Simulation summary

ordered AgGaS₁.₅Te₀.₂₅Se₀.₂₅ in No. 1 was studied in LDA (remark: doubtful: it includes the strain energy of another functional's geometry), where its energy of mixing from Ag2Ga2S3Se and Ag2Ga2S3Te in the C2 structure equals 2.289 meV/atom.